Computed values

According to r2SCAN meta-GGA, the (001) face of Zr₂NbPd (space group P4/mmm, No. 123) (outermost layer Pd, subsurface Zr and, on the other side, outermost layer Zr, subsurface Nb) has a surface energy γ̄ (mean of top and bottom surfaces) of 1.65 J/m² and an average of the principal surface stresses (mean of both faces, tension positive) of 0.6 N/m.

At the r2SCAN meta-GGA level, the (110) face of Y₁₂Ni₆Pb (space group Im-3, No. 204) (outermost layer Pb, subsurface YNi and, on the other side, outermost layer YNi, subsurface 2 Y) shows a surface energy γ̄ (mean of top and bottom surfaces) of 1.15 J/m² and an average of the principal surface stresses (mean of both faces, tension positive) of 0.5 N/m.

At the r2SCAN meta-GGA level, the (110) face of terbium stannate (space group Fd-3m, No. 227) (outermost layer TbSnO₃, subsurface 2 O and, on the other side, outermost layer 2 O, subsurface TbSn) shows a surface energy γ̄ (mean of top and bottom surfaces) of 1.68 J/m² and an average of the principal surface stresses (mean of both faces, tension positive) of 1.5 N/m.

According to r2SCAN meta-GGA, the (11-20) surface of CoAl6Si2 (space group P-62m) (ending in Al over 2 Al and, on the other side, ending in Al over 2 Al and CoSi2) has a surface energy γ̄ (mean of top and bottom surfaces) of 1.24 J/m² and an average of the principal surface stresses (mean of both faces, tension positive) of 1.0 N/m.

At the r2SCAN meta-GGA level, the (101) face of Ba₂Pd₄In₃Sn (space group P-4m2, No. 115) (outermost layer Ba, subsurface PdSn and, on the other side, outermost layer Ba, subsurface PdIn) shows a surface energy γ̄ (mean of top and bottom surfaces) of 0.85 J/m² and an average of the principal surface stresses (mean of both faces, tension positive) of 0.8 N/m.

At the r2SCAN meta-GGA level, the (11-20) face of Ca₃Ga₃Ge₃O₁₄ (space group P321, No. 150) (outermost layer Ga, subsurface 2 Ca and, on the other side, outermost layer 2 O, subsurface 2 Ga) shows a surface energy γ̄ (mean of top and bottom surfaces) of 0.88 J/m² and an average of the principal surface stresses (mean of both faces, tension positive) of 0.6 N/m.

According to r2SCAN meta-GGA, the (10-11) surface of IrGe4 (space group P3121) (ending in Ge over 2 Ge and, on the other side, ending in 4 Ge over Ge) has a surface energy γ̄ (mean of top and bottom surfaces) of 0.94 J/m² and an average of the principal surface stresses (mean of both faces, tension positive) of 1.3 N/m.

At the r2SCAN meta-GGA level, the (110) face of L12 Ni₃Ge (outermost layer NiGe, subsurface 2 Ni and, on the other side, outermost layer 2 Ni, subsurface NiGe) shows a surface energy γ̄ (mean of top and bottom surfaces) of 2.20 J/m² and an average of the principal surface stresses (mean of both faces, tension positive) of 1.4 N/m.

At the r2SCAN meta-GGA level, the (111) face of TaRuAs (space group F-43m, No. 216) (outermost layer As, subsurface Ru and, on the other side, outermost layer Ta, subsurface Ru) shows a surface energy γ̄ (mean of top and bottom surfaces) of 2.11 J/m² and an average of the principal surface stresses (mean of both faces, tension positive) of 0.7 N/m.

According to r2SCAN meta-GGA, the (0001) surface of V4GeC2As (space group P-6m2) (ending in As over V and, on the other side, ending in V over C, V and Ge) has a surface energy γ̄ (mean of top and bottom surfaces) of 1.97 J/m² and an average of the principal surface stresses (mean of both faces, tension positive) of 4.9 N/m.

At the r2SCAN meta-GGA level, the (20-1) face of Cu₅Sn₂S₇ (space group C2, No. 5) (outermost layer a half-occupied layer of Cu, subsurface S) shows a surface energy γ̄ (mean of top and bottom surfaces) of 0.48 J/m² and an average of the principal surface stresses (mean of both faces, tension positive) of -0.1 N/m.

At the r2SCAN meta-GGA level, the (110) face of ScTi₂Sn (space group Cmcm, No. 63) (outermost layer Sn, subsurface Ti and, on the other side, outermost layer Sc, subsurface Ti) shows a surface energy γ̄ (mean of top and bottom surfaces) of 1.92 J/m² and an average of the principal surface stresses (mean of both faces, tension positive) of 0.9 N/m.

According to r2SCAN meta-GGA, the (10-14) face of Y₄Rh₉Ge₅ (space group R-3m, No. 166) (outermost layer Y, subsurface Ge and, on the other side, outermost layer Y, subsurface RhGe) has a surface energy γ̄ (mean of top and bottom surfaces) of 1.63 J/m² and an average of the principal surface stresses (mean of both faces, tension positive) of 1.7 N/m.

At the r2SCAN+U level, the (10-1) face of Sr₂VO(PO₄)₂ (space group Cc, No. 9) (outermost layer 2 O, subsurface O and, on the other side, outermost layer 2 O, subsurface 2 O and Sr₂VOP₂) shows a surface energy γ̄ (mean of top and bottom surfaces) of 0.63 J/m², an unoccupied surface-state position below the conduction band edge of 0.54 eV and an average of the principal surface stresses (mean of both faces, tension positive) of 1.1 N/m.

According to r2SCAN meta-GGA, the (001) face of Ba₂Nb₅O₉ (space group P4/mmm, No. 123) (outermost layer Ba, subsurface O and, on the other side, outermost layer 2 O, subsurface Nb) has a surface energy γ̄ (mean of top and bottom surfaces) of 1.11 J/m² and an average of the principal surface stresses (mean of both faces, tension positive) of 2.2 N/m.

According to r2SCAN+U, the (1-11) surface of CaLaFeSbO6 (space group P1) (ending in half a plane of O over O and, on the other side, ending in half a plane of O over FeSb) has a surface energy γ̄ (mean of top and bottom surfaces) of 1.09 J/m², a height of occupied surface states above the valence-band maximum (VBM) of 0.20 eV, an unoccupied surface-state position below the conduction band edge of 1.12 eV and an average of the principal surface stresses (mean of both faces, tension positive) of 0.4 N/m.

According to r2SCAN meta-GGA, the (10-10) face of LaPt₂In (space group P6₃/mmc, No. 194) (outermost layer 2 In, subsurface LaPt₂ and, on the other side, outermost layer LaPt₂, subsurface LaPt₂) has a surface energy γ̄ (mean of top and bottom surfaces) of 1.19 J/m² and an average of the principal surface stresses (mean of both faces, tension positive) of 1.6 N/m.

At the r2SCAN+rVV10 level, the (010) surface of C24H22Na2O12P4 (space group P-1) (ending in O (out of CO) over H and, on the other side, ending in O over H, H, C (out of CO) and O) shows a surface energy γ̄ (mean of top and bottom surfaces) of 0.36 J/m², a height of occupied surface states above the valence-band maximum (VBM) of 0.34 eV and an average of the principal surface stresses (mean of both faces, tension positive) of 0.5 N/m.

According to r2SCAN+rVV10, the (001) face of Sn₃Se₄ (space group C2/m, No. 12) (outermost layer Sn, subsurface Se and, on the other side, outermost layer Se, subsurface Sn) has a surface energy γ̄ (mean of top and bottom surfaces) of 0.31 J/m² and an average of the principal surface stresses (mean of both faces, tension positive) of 0.4 N/m.

According to r2SCAN meta-GGA, the (111) face of LaCr₂Al₂₀ (space group Fd-3m, No. 227) (outermost layer La, subsurface 3 Al and, on the other side, outermost layer 3 Al, subsurface 3 Al and 6 Al) has a surface energy γ̄ (mean of top and bottom surfaces) of 1.01 J/m² and an average of the principal surface stresses (mean of both faces, tension positive) of 2.1 N/m.

According to r2SCAN meta-GGA, the (101) face of YB₂C₂ (space group P4/mbm, No. 127) (outermost layer Y, subsurface BC and, on the other side, outermost layer BC, subsurface BC) has a surface energy γ̄ (mean of top and bottom surfaces) of 1.91 J/m² and an average of the principal surface stresses (mean of both faces, tension positive) of 1.5 N/m.

According to r2SCAN meta-GGA, the (001) surface of Hf2Ag (space group I4/mmm) (ending in Ag over Hf and, on the other side, ending in Hf over Hf) has a surface energy γ̄ (mean of top and bottom surfaces) of 1.50 J/m² and an average of the principal surface stresses (mean of both faces, tension positive) of 1.7 N/m.

At the r2SCAN meta-GGA level, the (110) face of L12 ScGa₃ (outermost layer ScGa, subsurface 2 Ga and, on the other side, outermost layer 2 Ga, subsurface ScGa) shows a surface energy γ̄ (mean of top and bottom surfaces) of 1.14 J/m² and an average of the principal surface stresses (mean of both faces, tension positive) of 1.7 N/m.

According to r2SCAN meta-GGA, the (100) face of MgCu2-type GdAl₂ (outermost layer Gd, subsurface 2 Al and, on the other side, outermost layer 2 Al, subsurface Gd) has a surface energy γ̄ (mean of top and bottom surfaces) of 1.48 J/m² and an average of the principal surface stresses (mean of both faces, tension positive) of 1.3 N/m.

At the r2SCAN meta-GGA level, the (0001) face of Zr₅Sn₃P (space group P6₃/mcm, No. 193) (outermost layer Zr₃Sn₃, subsurface Zr₂P and, on the other side, outermost layer Zr₂P, subsurface Zr₃Sn₃) shows a surface energy γ̄ (mean of top and bottom surfaces) of 1.64 J/m² and an average of the principal surface stresses (mean of both faces, tension positive) of 1.3 N/m.

At the r2SCAN meta-GGA level, the (011) face of Ca₁₂Zn₅In (space group Immm, No. 71) (outermost layer 2 Ca, subsurface Zn) shows a surface energy γ̄ (mean of top and bottom surfaces) of 0.64 J/m² and an average of the principal surface stresses (mean of both faces, tension positive) of 0.7 N/m.

At the r2SCAN+rVV10 level, the (001) face of Ba₁₂RhPt₅ (space group C2/m, No. 12) (outermost layer 3 Ba, subsurface RhPt₂ and, on the other side, outermost layer 3 Ba, subsurface 3 Pt) shows a surface energy γ̄ (mean of top and bottom surfaces) of 0.27 J/m², an E_cleav of 33.6 meV Å⁻² and an average of the principal surface stresses (mean of both faces, tension positive) of -0.1 N/m.

According to r2SCAN meta-GGA, the (0001) surface of SrCaAu4 (space group P6/mmm) (ending in Sr over 2 Au and, on the other side, ending in 2 Au over Ca) has a surface energy γ̄ (mean of top and bottom surfaces) of 0.87 J/m² and an average of the principal surface stresses (mean of both faces, tension positive) of 0.1 N/m.

According to r2SCAN meta-GGA, the (110) face of Y₄Ge₃ (space group I-43d, No. 220) (outermost layer a half-occupied layer of Ge, subsurface YGe) has a surface energy γ̄ (mean of top and bottom surfaces) of 1.43 J/m² and an average of the principal surface stresses (mean of both faces, tension positive) of 0.1 N/m.

At the r2SCAN meta-GGA level, the (001) surface of TaMo5 (space group C2/m) (ending in Mo over Mo, Mo and Ta and, on the other side, ending in Mo over Mo and Ta) shows a surface energy γ̄ (mean of top and bottom surfaces) of 3.35 J/m² and an average of the principal surface stresses (mean of both faces, tension positive) of 2.6 N/m.

According to r2SCAN+rVV10, the (031) face of Er₆CoTe₂ (space group Amm2, No. 38) (outermost layer Er, subsurface 2 Er and, on the other side, outermost layer 2 Er, subsurface 2 Te) has a surface energy γ̄ (mean of top and bottom surfaces) of 1.03 J/m² and an average of the principal surface stresses (mean of both faces, tension positive) of 0.8 N/m.

According to r2SCAN meta-GGA, the (100) face of tricopper silicide (space group Pm-3m, No. 221) (outermost layer CuSi, subsurface 2 Cu and, on the other side, outermost layer 2 Cu, subsurface CuSi) has a surface energy γ̄ (mean of top and bottom surfaces) of 1.66 J/m² and an average of the principal surface stresses (mean of both faces, tension positive) of 1.4 N/m.